{"compound": "Hf3BN2", "space_group": "Immm, no. 71", "system": "-1.5% biaxial strain in the (001) plane", "method": "DFT (LDA)", "calculated band gap [eV]": 0.00}